Calculated properties

monoclinic HfO2 (space group P21/c), C on O's site next to Mg on Hf's site, charge +1, spin 1/2, on the O site with 3 Hf at a mean 2.08 Å, about C1 symmetry, nucleus: Hf with 7 O at 2.01 to 2.27 Å and 1 C at 2.66 Å, 2.66 Å from the atom with the most spin
functional: hybrid DFT (HSE06)
remark: the isotropic part lacks core polarization
¹⁷⁷Hf principal hyperfine coupling constant (smallest in magnitude): 20.4 MHz
intermediate-magnitude principal value of the ¹⁷⁷Hf hyperfine tensor: 22.1 MHz
¹⁷⁷Hf principal hyperfine coupling constant (largest in magnitude): 24.8 MHz

gaseous Sc(NH2)Cl2
functional: ωB97X-D3(BJ)
molecular dipole moment: 2.86 D